platinum disulfide (PtS₂) (space group P6₃mc), -0.8% biaxial strain parallel to (0001) by r2SCAN+D3(BJ) -> strain-induced change in total energy 1.795 meV per atom, average of the two in-plane principal stresses (tension taken as positive) -1.850 GPa
Al5P4As (space group Imm2) by DFT (PBEsol) (remark: without LO-TO splitting) -> top zone-centre optical mode 443 cm-1
SnSi₄Ge₅ (space group R3m) by r2SCAN meta-GGA -> cell length a 3.999 Å, c lattice constant 49.16 Å, density ρ 4.348 g/cm³, mean distance to the closest neighbouring atom 2.417 Å
NbSbP₂O₁₀ (space group P4mm), -1.6% biaxial strain parallel to (001) by DFT (PBEsol) -> static dielectric constant 11.6
calcium thioaluminate (CaAl₂S₄) (space group I422) by SG4 (remark: without LO-TO splitting) -> top zone-centre optical mode 508 cm-1
Sc₄Al₃ (space group P6/mmm) by TM -> formation enthalpy -0.33 eV/atom
Ca2Hf3O8 (space group C2/m) by MS0 -> mean atomic volume 14.1 Å³/atom
BaPdAlSi₂ (space group I4mm) by HSE06 hybrid DFT -> elastic stiffness c33 127.2 GPa, elastic stiffness c44 53.37 GPa, Poisson's ratio (Voigt–Reuss–Hill average) 0.248, polycrystalline longitudinal sound velocity 5.117 km/s, transverse elastic wave velocity in the polycrystal 2.963 km/s, Debye temperature from elastic wave velocities 357.3 K
Sc₂Zr₃N₄ (space group P3̄m1) by HSEsol+SOC (remark: doubtful) -> mean density of states in a window of roughly ±0.2 eV centred on EF 0.286 states/eV per atom
MgAlGaSnAs₄ (space group I4̄), external pressure of 4 GPa by DFT (PBEsol) -> mean atomic volume 23.6 Å³/atom
LaNi₂Ga₂ (space group I4/mmm), fixed LaAg₂Ga₂ cell by HSE06 hybrid DFT -> calculated band gap 0.00 eV
MoFe₃Si₂ (space group P4/mmm) by MACE-MPA-0 (machine-learned potential) -> incompressibility 226 GPa
ZrAuGa (space group P63/mmc) by sX-LDA (remark: doubtful: it includes the strain energy of another functional's geometry) -> total energy with respect to the F4̄3m structure -58.49 meV per atom
Li₅AgCu₄ (space group Cmmm), -2.25% [100] uniaxial strain by rev-vdW-DF2 -> calculated band gap 0.00 eV
CrRh₃ (space group Pm3̄m) by HSE06 hybrid DFT (remark: doubtful) -> magnetic moment 0.49 Bohr magnetons per atom
scheelite-type barium tungstate (space group I4₁/a) by evGW0@r2SCAN -> calculated band gap 7.54 eV